First-principles data

Formula & Symmetry & System & Theory & Remark & Result \\
\hline
Zr3AlC2 MAX phase & P63/mmc & Sn substituting for Zr (6-fold site), 1 in 18 & LDA & - & density of electronic states g(E) within roughly 0.4 eV on either side of the Fermi level 0.318 states/eV per atom \\
CaP$_3$ & C2/m & (100) facet, thickness t = 7.9 Å & HSE06 & doubtful: it includes the strain energy of another functional's geometry & surface formation energy 1.08 J/m^2 \\